First-principles data

Compound	System	Theory	Segregation energy (from the interior of InP) [eV]	Segregation energy (from the interior of In0.5Al0.5As) [eV]	Shift of the band offsets (In0.5Al0.5As less InP) [eV]
bismuth substituted for arsenic or phosphorus at the interface between In0.5Al0.5As and the InP(001) substrate	0.72×10¹⁴ per cm²	r2SCAN	-0.03	-0.14	0.00